First-principles data

formula & symmetry & system & functional & result & experiment \\
\hline
TiVRuAl & F$\bar{4}$3m & - & DFT-r2SCAN & volumetric mass density 6.50 g cm⁻³; crystal binding energy relative to isolated atoms 5.37 eV/atom; DOS(E$_F$) 0.765 per eV per atom & - \\
AgAlSnS4 & Imma & - & DFT-r2SCAN & volumetric mass density 4.39 g cm⁻³; signed distance to the hull of all other phases (positive above) 17 meV/atom; crystal binding energy relative to isolated atoms 3.78 eV/atom & - \\
NiCu$_4$P$_2$ & Cmcm & - & r2SCAN+rVV10 & volumetric mass density 7.03 g cm⁻³; signed distance to the hull of all other phases (positive above) 37 meV/atom; crystal binding energy relative to isolated atoms 4.23 eV/atom; DOS(E$_F$) 0.41 per eV per atom & - \\
SnCF8 & Cm & - & r2SCAN+rVV10 & volumetric mass density 3.61 g cm⁻³; signed distance to the hull of all other phases (positive above) 13 meV/atom; crystal binding energy relative to isolated atoms 4.17 eV/atom & - \\
Ti$_2$NbCr$_3$Ge$_3$ & Amm2 & - & DFT-r2SCAN & volumetric mass density 6.82 g cm⁻³; signed distance to the hull of all other phases (positive above) 12 meV/atom; crystal binding energy relative to isolated atoms 4.61 eV/atom; DOS(E$_F$) 0.33 per eV per atom & - \\
PdP$_2$S$_4$ & P2$_1$/c & spin polarisation off & r2SCAN+rVV10 & volumetric mass density 3.24 g cm⁻³; crystal binding energy relative to isolated atoms 3.64 eV/atom & - \\
NiInO$_3$ & P31c & - & r2SCAN+U & volumetric mass density 6.68 g cm⁻³; signed distance to the hull of all other phases (positive above) 47 meV/atom & - \\
P$_4$S$_{10}$ & R3 & - & r2SCAN+D4 & volumetric mass density 1.75 g cm⁻³; signed distance to the hull of all other phases (positive above) 28 meV/atom & P4S10 (P-1): density 2.09 g/cm³ (290 K, triclinic) \\
Ca4HfAs4 & Cm & - & DFT-r2SCAN & volumetric mass density 4.51 g cm⁻³; signed distance to the hull of all other phases (positive above) 48 meV/atom; crystal binding energy relative to isolated atoms 4.23 eV/atom & - \\
Nb$_2$MoZn$_6$ & Cmmm & - & DFT-r2SCAN & volumetric mass density 8.31 g cm⁻³; signed distance to the hull of all other phases (positive above) 74 meV/atom; crystal binding energy relative to isolated atoms 3.14 eV/atom; DOS(E$_F$) 0.40 per eV per atom & - \\
HgZn$_2$In$_4$Se$_9$ & P1 & - & r2SCAN+rVV10 & volumetric mass density 5.77 g cm⁻³; signed distance to the hull of all other phases (positive above) 11 meV/atom; crystal binding energy relative to isolated atoms 3.10 eV/atom & - \\
NiMoN2 & R3m & - & DFT-r2SCAN & volumetric mass density 8.05 g cm⁻³; signed distance to the hull of all other phases (positive above) 33 meV/atom; crystal binding energy relative to isolated atoms 5.26 eV/atom; DOS(E$_F$) 0.01 per eV per atom & - \\